DFT results

| Crystal | Symmetry | Case | Method | Remark | Result |
|---|---|---|---|---|---|
| Au3In4Sn2 | I-4m2 | (100) surface, 4.6 Å film | vdW-DF | - | vacuum work function 3.99 eV |
| RuCo2PtAl4 | R-3m | (11-20) surface, 4.1 Å film | MS-PBEl | - | computed electronic band gap 0.00 eV |
| IrCo3Ni | Cm | - | r2SCAN | - | DOS within ~0.4 eV of E_F 0.950 states/eV per atom; electron spin polarization in an energy window around E_F -57.76 %; Voigt–Reuss–Hill shear modulus 118.9 GPa; polycrystalline Young's modulus (Hill) 305.3 GPa; max. atomic spin moment m_s 2.040 μ_B; ν (Hill average) 0.283 |
| V2Al3 | P4132 | - | PET-OMat-S (machine-learned potential) | - | heat of formation -0.18 eV/atom |
| Zr4AuC2As | P-6m2 | Mo substituting for Zr (site 2 of 2), 1 in 16 | r2SCAN | - | DOS within ~0.4 eV of E_F 0.490 states/eV per atom |
| CaAg2Si2 | I4/mmm, tetragonal | neutral calcium vacancy defect, 25 atoms per supercell, pure elements as reference | r2SCAN | - | formation energy 3.90 eV |
| Ge2Si5 | C2/m, monoclinic | - | LDA | - | computed electronic band gap 0.40 eV |
| LuSi2TaO8 | I-4m2, tetragonal | neutral oxygen vacancy defect (site 2 of 2), 36-atom host supercell | DD-r2SCANH+SOC | - | computed largest energy gap near the Fermi level 3.650 eV; computed occupied-unoccupied gap 3.650 eV |
| AlSiP3(001) slab | Pnma, orthorhombic | 9.1 Å thick | LDA | - | E_vac − E_VBM 5.32 eV |
| Ti3Ge(010) slab | Cmcm, orthorhombic | 9.1 Å thick | r2SCAN+SOC | - | computed electronic band gap 0.00 eV |
| SrPdP(11-20) slab | P6_3/mmc, hexagonal | 4.1 Å thick | HSE06 | doubtful: it includes the strain energy of another functional's geometry | surface energy γ 0.96 J m⁻² |
| CsAu2P(010) slab | Cmcm, orthorhombic | 21.6 Å thick | rev-vdW-DF2 | - | E_vac − E_VBM 3.36 eV |
| Cd4Hg2Se5Te | P3m1, trigonal | neutral hydrogen interstitial, 48 atoms per supercell, pure elements as reference | MACE-MPA-0+D3(BJ) (machine-learned potential) | - | formation energy 0.99 eV |
| Ti2NiAl | I4/mmm, tetragonal | - | PET-OMat-S (machine-learned potential) | without LO-TO splitting | highest Γ-point phonon frequency 302 cm-1 |
| GaAl2N2As | P3m1, trigonal | cadmium at the aluminum position (site 3 of 4), 1/16 substitution | rMS-RPBEl | doubtful: it includes the strain energy of another functional's geometry | ΔE_sub 2.02 eV |
| Mn5Fe2 | C2/c | - | MS-B86bl | doubtful: it includes the strain energy of another functional's geometry | heat of formation 0.22 eV/atom |